Calculated properties

LaZrBiO₆ in P312 was studied in HSE06+BSE (remark: doubtful), where its binding energy E_bind of the lowest momentum-direct exciton equals 0.740 eV and its refractive index at 589 nm including excitonic effects equals 2.189. HfZr₂Ru₃ in P4/mmm (-1.5% uniaxial strain parallel to [001]) was studied in PBEsol, where its lowest Γ-point phonon frequency excluding acoustic modes (imaginary reported as negative) equals 79.77 1/cm.